According to hybrid DFT (HSE06), a manganese atom occupying a cerium lattice site in fluorite cerium(IV) oxide (remark: the carriers may be the host's own; a charge may not be stable; this method missed its lab check) has a lowest stable charge of -3 e.

At the DFT (r2SCAN) level, an O atom (bonded to 2 Ga and 1 Zn; 2.54 Å from the defect) at an O vacancy with one H 3.5 Å away (charge -1; as H on metal; the missing O was bonded to 2 Ga and 1 Zn; the metals nearest to the vacant site are Ga at 1.3 Å, Ga at 1.8 Å, Zn at 2.1 Å, Ga at 3.2 Å and Ga at 3.5 Å) in amorphous oxide of Ga and Zn in the atomic ratio 2:1 (remark: not checked against measurements; a learned potential made the glass; metals trap two of the electrons; without the cell's charged background, about 0.2 eV higher per unit of positive charge; with the core hole its sign may differ) shows an initial-state O 1s binding-energy shift (relative to its element's mean in the defect-free film) of -0.27 eV and an initial-state O 1s binding-energy shift (relative to the same atom without the defect) of -0.28 eV.

At the DFT (r2SCAN) level, Ru_Si at a Lomer edge dislocation in Si (silicon) (Fd-3m, #227) (Burgers vector 1/2⟨110⟩, line along ⟨110⟩, glide plane (001), core structure: 5/7 ring, one defect per 15.4 Å of line) (remark: the crystal between the cell's cores is strongly sheared) shows a distance from Ru to its nearest atom (in the bulk, charge 0) of 2.31 Å, a Löwdin charge of Ru (in the bulk, charge 0) of 0.07 e and a relaxation volume (in the bulk, charge 0) of -2.9 Å³.

At the DD-RSH-CAM level, platinum substituting for silicon (PtSi) in hafnon (hafnium silicate) shows a distance from the Pt atom to its nearest neighbour, O (charge -1) of 1.91 Å, a displacement of the Pt atom from the lattice site (charge -1) of 0.00 Å, a distance from the Pt atom to its nearest neighbour, O (charge -2) of 1.97 Å, a displacement of the Pt atom from the lattice site (charge -2) of 0.00 Å, a distance from the Pt atom to its nearest neighbour, O (charge -3) of 1.93 Å and a displacement of the Pt atom from the lattice site (charge -3) of 0.84 Å.

At the r²SCAN+rVV10 level, the band of the antisymmetric deformation of CH3 bonded to N (4 modes per cell) at the reacting site before the step SiMe3* → SiMe2* + Me* (earlier: SiMe3(NMe2) dissociates at its bond to NMe2) on Al(111) with no preadsorbed species (simulation cell of 1.1 nm²) (remark: such values missed their lab check in r2SCAN+rVV10) shows a harmonic wavenumber (intensity-weighted mean) of 1480 cm-1 and a harmonic wavenumber with D in place of H of 1068 cm-1.

According to DFT (PBEsol), the band of the symmetric C-H stretch of CH3 bonded to Si (3 modes per cell) at the reacting site before the step O-SiMe3* + GaMe3 → O-GaMe2* + SiMe4 (earlier: SiMe3(NMe2) binds at O-H and loses NMe2 as HNMe2) on α-cristobalite SiO2(101) with a single-silanol density of 4.9 nm⁻² (simulation cell of 1.6 nm²) (remark: not checked against measurements) has an infrared intensity (per cell, field normal to the surface) of 1.6 km/mol.

According to DFT (r2SCAN), a Zn atom (bonded to 4 O; 3.52 Å from the defect) at an O vacancy holding one H (charge +1; as H on metal; the missing O was bonded to 4 Zn; nearest metals Zn at 1.8 Å, Zn at 1.8 Å, Zn at 2.0 Å, Zn at 2.4 Å and Zn at 3.1 Å) in amorphous In-Zn oxide (In:Zn = 1:2) (remark: such values missed their lab check; a learned potential made the glass) has a quadrupole coupling C_Q of ⁶⁷Zn of 32.2 MHz and a field-gradient asymmetry η of 0.37.

According to DFT (PBEsol), diffusion of the pair of substitutional S and a vacancy on Ni sites in bulk fluorite NiSi2 (remark: not checked against measurements; the defect's lowest form includes an antisite, and might come apart; a path might leave an antisite behind) has a migration barrier of 2.31 eV.

At the HSE06-D3(BJ)//r²SCAN+rVV10 level, the reaction O-H* + ZrCp(NMe2)3 → O-Zr(C5H5)(NMe2)2* + HNMe2 (first ligand exchange) on hydroxylated monoclinic HfO2(-111), with 2.3 terminal OH, 2.3 bridging OH and 2.3 H2O per nm² (1.31 nm² cell) (remark: r2SCAN+rVV10 missed its lab check on barriers) shows an activation barrier (from the adsorbed state) of 0.20 eV, a transition-state energy (relative to the separated reactants) of -1.04 eV and a reverse barrier (from the adsorbed products) of 0.38 eV.

At the DFT-LDA level, a bilayer of WSSe (Se-W-S from the bottom) on WSSe (S-W-Se from the bottom) sliding from AbA BcB to AbA CaC stacking (under a vertical pressure of 8 GPa, sites lettered from the bottom, anions in capitals) (remark: not checked against measurements) shows a 2D elastic constant C11 of one layer of 145.8 N/m and a 2D elastic constant C12 of one layer of 27.4 N/m.

At the PBEsol ΔSCF on r²SCAN+rVV10 geometries level, a Cl atom (bonded to Al; accepting an H bond from O; one of 3 alike) of intact adsorbed AlCl3 on (0001)-oriented β-Si3N4 with surface concentrations of 6.0 × 10¹⁴ OH/cm² and 6.0 × 10¹⁴ NH/cm² (θ = 0.67 nm⁻²) (remark: not checked against measurements; the surface is metastable, as it has a lower form; a bond of the surface opens) shows a core-level Cl 2p3/2 binding-energy shift (relative to Cl bonded to Al in gaseous AlCl3) of -1.75 eV.

According to r²SCAN+rVV10//rev-vdW-DF2, HCOO adsorbed on Mo(110) precovered with 2.3 (EtCp) per nm² (1.75 nm² cell) (remark: the same calculation in rev-vdW-DF2 missed its lab check on clean surfaces) has a formation energy (against H2O(g), CH4(g) and H2(g)) of -0.09 eV.